DFT results

compound, space group, system, theory, remark, configurational energy relative to the ordered Cm structure containing 44% unlike pairs [meV/atom]
ordered CdS0.5Se0.5, "Cm, #8", "Cm-type order, 50% pairs of dissimilar atoms", PET-OMAD-S (machine-learned potential), -, -0.951
GaAl2N3, Cm, Cm order with 50% unlike pairs, MACE-MPA-0 (machine-learned potential), -, -1.010
MgZn2O3, Cm, Cm order with 50% unlike pairs, PBEsol, -, -0.651
Ga3PAs2, Cm, Cm order with 50% unlike pairs, SCAN, doubtful: it includes the strain energy of another functional's geometry, -1.346
In3As2Sb, "Cm, #8", -, PBE0, doubtful: it includes the strain energy of another functional's geometry, -0.318
Ga2InSb3, "Cm, #8", "Cm-type order, 50% pairs of dissimilar atoms", PW91, doubtful: it includes the strain energy of another functional's geometry, -4.038
Ga2AlAs3, Cm, Cm order with 50% unlike pairs, PBEsol, doubtful: it includes the strain energy of another functional's geometry, 0.365
SnSi2Ge3, "Cm, #8", "Cm-type order, 50% pairs of dissimilar atoms", PET-MAD-S 1.6 (machine-learned potential), -, -12.21
Zn2CdTe3, "Cm, #8", "Cm-type order, 50% pairs of dissimilar atoms", PET-OMat-S (machine-learned potential), -, -5.788
ordered Al0.5Ga0.5As, "Cm, #8", -, PBEsol+D3(BJ), doubtful: it includes the strain energy of another functional's geometry, 0.155